| compound | space group | case | theory | result |
|---|---|---|---|---|
| Ag2Ti | P4/nmm, no. 129 | - | AM05 | electronic density of states near the Fermi level (within about 0.4 eV) 0.534 states/eV per atom |
| Sc2Mo2Cr7Co | P21 | middle pair | HSE06 | electronic density of states near the Fermi level (within about 0.4 eV) 0.600 states/eV per atom |
| AuPSr | P-6m2, no. 187 | Ag-for-Au substitution (Ag_Au), 25% Ag | LDA | electronic density of states near the Fermi level (within about 0.4 eV) 0.224 states/eV per atom |
| HfPtSe2Te2 | P-3m1 | neutral Hf vacancy, 24-atom cell | r²SCAN+rVV10 | electronic density of states near the Fermi level (within about 0.4 eV) 0.373 states/eV per atom |
| Cu2PtRh | P4/mmm, no. 123 | Ga-for-Pt substitution (Ga_Pt), 1 in 8 | r2SCAN | electronic density of states near the Fermi level (within about 0.4 eV) 1.193 states/eV per atom |
| Ca4In3Mg | R-3m, no. 166 | - | PBEsol | electronic density of states near the Fermi level (within about 0.4 eV) 0.509 states/eV per atom |
| Co4PdPt3 | P4/mmm, no. 123 | - | PBEsol | electronic density of states near the Fermi level (within about 0.4 eV) 1.184 states/eV per atom; spin polarisation near the Fermi level -59.31 %; VRH shear modulus G 121.9 GPa; modulus of elasticity (Hill average) 313.3 GPa; c11 464.6 GPa; c12 107.7 GPa |
| AuFe2Rh | P4/mmm, no. 123 | neutral missing Au atom (v_Au), 32-atom cell | PBEsol | electronic density of states near the Fermi level (within about 0.4 eV) 0.909 states/eV per atom; spin polarisation near the Fermi level -33.75 %; net spin magnetization integrated over the cell 52.94 μ_B; max. atomic spin moment ms 2.941 μ_B |
| hafnium(III) nitride | P6_3/mmc, no. 194 | C-for-N substitution (C_N), 1 in 16 | SG4 | electronic density of states near the Fermi level (within about 0.4 eV) 0.184 states/eV per atom |
| Zr2GaSb3 | P-4m2 | Sn substituting for Ga, 1 in 4 | GAM | electronic density of states near the Fermi level (within about 0.4 eV) 0.394 states/eV per atom |
| BaO6Ti4 | P4/mmm, no. 123 | - | r²SCAN+D3(BJ)-ATM | electronic density of states near the Fermi level (within about 0.4 eV) 0.428 states/eV per atom |
| InPd2Sr5 | Fmmm, no. 69 | Ba-for-Sr substitution (Ba_Sr) (3-fold site), 1 in 20 | PBEsol | electronic density of states near the Fermi level (within about 0.4 eV) 0.585 states/eV per atom |
| Rh2SnY | I4/mmm, no. 139 | Al-for-Sn substitution (Al_Sn), 1 in 8 | PBEsol | electronic density of states near the Fermi level (within about 0.4 eV) 0.419 states/eV per atom |
| Co2GaIr2Mn2Si | P-4m2, no. 115 | Al-for-Ga substitution (Al_Ga), 1 in 4 | r2SCAN | electronic density of states near the Fermi level (within about 0.4 eV) 0.381 states/eV per atom; spin polarisation near the Fermi level 57.99 %; net spin magnetization integrated over the cell 36.47 μ_B; max. atomic spin moment ms 3.501 μ_B |
| InNbTi2 | P4/mmm, no. 123 | neutral antisite In on the Nb sublattice (In_Nb), 32-atom cell | SCAN+rVV10 | electronic density of states near the Fermi level (within about 0.4 eV) 0.939 states/eV per atom |
| AgAuSn4 | C2/m, no. 12 | As-for-Sn substitution (As_Sn), 1 in 16 | LDA | electronic density of states near the Fermi level (within about 0.4 eV) 0.427 states/eV per atom |
| In5MgNi | P4/mmm, no. 123 | neutral missing In atom (v_In) (11-fold site), 28-atom cell | HISS | electronic density of states near the Fermi level (within about 0.4 eV) 0.348 states/eV per atom |
| Ag2LaPd4 | I4/mmm, no. 139 | neutral missing La atom (v_La), 28-atom cell | HSE06 | electronic density of states near the Fermi level (within about 0.4 eV) 0.265 states/eV per atom |
| AsN2SbTi4 | P-6m2, no. 187 | - | LAK | electronic density of states near the Fermi level (within about 0.4 eV) 0.489 states/eV per atom |
| HfPt3Si4Y2 | P-4m2, no. 115 | - | r2SCAN | electronic density of states near the Fermi level (within about 0.4 eV) 0.307 states/eV per atom |
| Zr4ZnN3 | P63/mmc | - | HSE06 | electronic density of states near the Fermi level (within about 0.4 eV) 0.306 states/eV per atom |
| NiSn5Y3 | P31m, no. 157 | neutral missing Sn atom (v_Sn) (9-fold site), 27-atom cell | HSE06 | electronic density of states near the Fermi level (within about 0.4 eV) 0.454 states/eV per atom |
| GeRh4Sb3Sr2 | P-4m2, no. 115 | neutral missing Rh atom (v_Rh) (site 1 of 3), 30-atom cell | PBEsol | electronic density of states near the Fermi level (within about 0.4 eV) 0.599 states/eV per atom |
| GeHf2 | I4/mcm, no. 140 | W-for-Ge substitution (W_Ge), 1 in 8 | HSEsol | electronic density of states near the Fermi level (within about 0.4 eV) 0.492 states/eV per atom |